Computed values

[PET-OMat-S (machine-learned potential)] ordered Sn₀.₂₅Ge₀.₇₅Se, freestanding sheet: mixing energy relative to isostructural GeSe and SnSe sheets = 6.589 meV atom⁻¹